We ran optB86b-vdW on r²SCAN geometries on Hf dissolved in Ti5Si3 [P63/mcm] (rich limits set by the pure elements or spontaneous vacancies, ignoring other compounds) (remark: the same calculation in r2SCAN missed its lab check; this route is in doubt) and found that its equilibrium activation energy of diffusion by Ti vacancies, from its most stable site (Ti-rich) is 5.58 eV and its equilibrium activation energy of diffusion by Ti vacancies, from its most stable site (Si-rich) is 4.34 eV.